Simulation summary

1. m-HfO2, complex formed by a scandium substitutional on hafnium and a tungsten substitutional on hafnium (ScHf–WHf), charge -1, spin 1, about C1 symmetry, nucleus: Hf with 7 O at 2.05 to 2.25 Å, 3.41 Å from the atom with the most spin: DFT-HSE06 (remark: hardly checked against measurements for such a metal; the isotropic part lacks core polarization) isotropic hyperfine coupling constant of ¹⁷⁷Hf 8.34 MHz, ¹⁷⁷Hf anisotropic hyperfine parameter b (A∥ = a + 2b) 0.25 MHz
2. zircon-type HfSiO4, cobalt substitutional on hafnium (CoHf), charge 0, spin 5/2, about Cs symmetry, nucleus: Hf with 8 O at 2.08 to 2.28 Å, 3.84 Å from the atom with the most spin: r2SCAN on HSE06 geometries (remark: hardly checked against measurements for such a metal; the isotropic part lacks core polarization) isotropic hyperfine coupling constant of ¹⁷⁷Hf -3.27 MHz, ¹⁷⁷Hf anisotropic hyperfine parameter b (A∥ = a + 2b) -0.07 MHz